Computed values

HSE06+D3 gives triclinic Al₄SeS₃Cl₄ (P1, no. 1) a highest zone-center phonon frequency of the computed cell of 581.0 cm^-1 and an E_mix (ref. AlSCl and AlSeCl, both C2/m) of 1.644 meV per atom.